DFT results

According to DFT-PBEsol, copper aluminum gallium telluride (Cu3AlGa2Te6) in P31m has a density of states within about 0.4 eV of the Fermi level of 0.248 states/eV per atom, a shear modulus (Hill average) of 17.84 GPa, a Young's modulus (Hill average) of 48.22 GPa, a highest zone-centre vibration of the computed cell of 335.0 cm⁻¹, an energy of mixing from CuGaTe2 and CuAlTe2 in the P3m1 structure of -0.608 meV/atom and a Poisson's ratio (Hill average) of 0.351.

At the DFT-r2SCAN level, a neutral I vacancy (site 1 of 2) in cobalt iodide (CoI3) in C2/m (I-rich case, periodic cell with 32 atoms) (remark: doubtful: it includes the strain energy of another functional's geometry) shows a defect formation energy of 1.22 eV.

At the HISS level, a 2D sheet of PbSnSSe in Pm (1-layer-thick film) (remark: doubtful) shows an electron affinity of 3.98 eV.

According to DFT-HSE06, Al substituting for Si in CaMoSiO5 in C2/c (1 in 4) has a net spin moment of the cell of 7 μB.

At the PBE0-1/3 level, Li2SiSe2S in Cmc21 shows a calculated band gap of 4.59 eV.

At the DFT-PBEsol level, Sc substituting for Ti in Hf3TiAl8 in R3m (1 in 4) shows a density of states within about 0.4 eV of the Fermi level of 0.404 states/eV per atom.

According to DFT-PBEsol, a neutral interstitial N atom in La-Pt-Zn compound LaPt4Zn in F-43m (24-atom supercell) has a density of states within about 0.4 eV of the Fermi level of 0.426 states/eV per atom.

According to DFT-r2SCAN, a neutral C interstitial in Ca8AuBi5 in I-4 (28-atom cell) has a calculated widest gap near the Fermi level of 0.248 eV and a calculated gap between filled and empty levels of 0.248 eV.

According to rVV10, Lu at the Sc position in lanthanum scandium aluminum oxide (La2ScAlO6) in P21/c (sublattice concentration 1/4) (remark: doubtful: it includes the strain energy of another functional's geometry) has a substitution energy of 0.71 eV.

According to DFT-r2SCAN, the (100) surface of ScNiAlN in P4/nmm (9.9 Å film) has a density of states within about 0.2 eV of the Fermi level of 0.484 states/eV per atom.

At the HISS level, TiAu2 in I4/mmm shows a density of states within about 0.2 eV of the Fermi level of 0.236 states/eV per atom, a spin polarisation near the Fermi level of 1.11 % and a largest spin moment on one atom of 0.941 μB.

At the DFT-HSE06 level, Li substituting for Ga (site 1 of 3) in Sr2Pd3AuGa4 in P-4m2 (1 in 16) shows a density of states within about 0.4 eV of the Fermi level of 0.409 states/eV per atom.

According to DFT-HSE06, the (010) face of silver cadmium aluminum telluride (AgCdAlTe3) in Cm (8.9 Å thick film) has a surface energy of 0.23 J/m².

At the DFT-r2SCAN level, a neutral Pt vacancy in a sheet of tin platinum oxide (SnPt2O6) (27-atom supercell) shows a largest spin moment on one atom of 0.539 μB.

According to HISS+SOC, the (100) face of indium aluminum oxide (InAlO3) in Pnma (10.5 Å thick film) has a calculated band gap of 4.31 eV.

At the DFT-HSE06 level, Sn at the As position in La6As2P3Se in P-1 (sublattice concentration 1/6) shows a density of states within about 0.4 eV of the Fermi level of 0.164 states/eV per atom.